Task: estimate the DFT-HSE06 result for InGaBP3 (Cm).
Answer: volume 18 Å³ per atom

Q: What does AM05 give for substitutional copper on the titanium site (Cu_Ti) in ilmenite-type TiMgO3 (1 out of 14) (remark: doubtful: it includes the strain energy of another functional's geometry)?
A: The substitution energy E_sub is 10.2 eV.